formula; system; functional; remark; out-of-plane internal field E_int in the film (positive if parallel to the polarization) [MV/cm]
a shorted capacitor of wurtzite Al0.75Y0.25N (0001) between Hf-ended HfN(111) electrodes; 8 cation planes thick, ordered alloy with zigzag chains of the rarer cation, rock-salt HfN strained to fit the film, abrupt single-domain model; RPBE on r2SCAN+rVV10 geometries; not checked against measurements; 2.7